Crystal	Space group	observed	Method	Bulk modulus K [GPa]
YbZrSi2	Amm2, #38	-	GGA-PBE	91
AlAg	P4/mmm	-	MACE-MPA-0 (machine-learned potential)	77
PdNi	P-3m1, #164	-	MEAM (force field)	186
Ga6TeS2Se3	P321, #150	-	PET-OMAD-S+D3(BJ) (machine-learned potential)	36
GaLuIn2O6	R3, #146	-	MACE-MPA-0+D3(BJ) (machine-learned potential)	170
In4Ga2AsP5	Cm, #8	-	MACE-MPA-0 (machine-learned potential)	69
Pb6SSe5	P2/m, #10	-	SevenNet-0 (machine-learned potential)	43
IrNiSi2	Pmc2_1, #26	-	GGA-PBE	187
InAlO3	Cm, #8	-	MACE-MPA-0+D3(BJ) (machine-learned potential)	117
Au	-	bulk modulus 165 GPa	EAM (force field)	146
IrPtSi2	P21/m	-	MACE-MPA-0 (machine-learned potential)	208
SnGeF4	C2221	-	GGA-PBE	8
Zn3Cd2S4Te	Imm2, #44	-	Stillinger-Weber (force field)	76
HgZn2O3	Cm	-	SevenNet-l3i5 (machine-learned potential)	98
In4GaP2As3	Imm2, #44	-	PET-MAD-S 1.6 (machine-learned potential)	60
Hf2TiCN2	P3m1, #156	-	PET-OMat-S (machine-learned potential)	244